Simulation summary

| Crystal | Symmetry | System | Functional | Remark | Result |
|---|---|---|---|---|---|
| Zr3Sn | Fm-3m | - | PBE | - | density of states within about 0.2 eV of the Fermi level 1.528 states/eV per atom; mean Fermi velocity 2.217 10⁵ m/s |
| FeCoPdNi | Pmmm | - | PBEsol | doubtful | density of states within about 0.2 eV of the Fermi level 0.757 states/eV per atom |
| NbMo₃C₂N₂ | Pm | -2.4% isotropic strain within the (010) plane | r2SCAN | - | density of states within about 0.2 eV of the Fermi level 0.294 states/eV per atom; energy relative to the unstrained cell 30.81 meV/atom; mean in-plane stress, positive in tension -19.24 GPa |
| NbP | P-6m2 | - | r2SCAN | - | density of states within about 0.2 eV of the Fermi level 0.190 states/eV per atom; mean Fermi velocity 3.587 10⁵ m/s |
| CdI2-type NiTe₂ | - | +1.5% isotropic strain within the (10-10) plane | r²SCAN+rVV10 | - | density of states within about 0.2 eV of the Fermi level 0.515 states/eV per atom; mean Fermi velocity 6.065 10⁵ m/s |
| MoReS3Se | P3m1 | - | LDA | - | density of states within about 0.2 eV of the Fermi level 0.383 states/eV per atom |
| Ti₃VC₂N₂ | R3m | under biaxial strain of -4.5% in the (0001) plane, other dimensions fixed | PBEsol | - | density of states within about 0.2 eV of the Fermi level 0.364 states/eV per atom; energy relative to the unstrained cell 93.61 meV/atom; mean in-plane stress, positive in tension -39.01 GPa |
| CdO | Fm-3m | - | revPBE+D3(BJ) | - | density of states within about 0.2 eV of the Fermi level 0.038 states/eV per atom |
| GeWO₅ | Amm2 | - | PBE | - | density of states within about 0.2 eV of the Fermi level 0.120 states/eV per atom |
| Ba₂TiNbO₆ | P4/mmm | - | PBEsol | - | density of states within about 0.2 eV of the Fermi level 0.201 states/eV per atom |
| RhCo | Pm-3m | - | WC | - | density of states within about 0.2 eV of the Fermi level 1.578 states/eV per atom; mean Fermi velocity 2.852 10⁵ m/s; spin polarisation near the Fermi level -67.93 %; largest spin moment on one atom 2.030 μB |
| LuYTi₂O₆ | P4/mmm | - | r2SCAN | - | density of states within about 0.2 eV of the Fermi level 0.390 states/eV per atom |